Calculated properties

[r²SCAN+rVV10] triclinic C11H12O4 (P-1, triclinic): hole mass (at 3° from c) = 3.8 m_e, hole mass (at 14° from a) = 17 m_e